## Hf2SnSe4Te2 (space group P3m1), La_Hf defect (next to 6 Se), 1 in 8
optPBE-vdW results
average DOS within approximately ±0.4 eV of the Fermi level: 0.273 states/eV per atom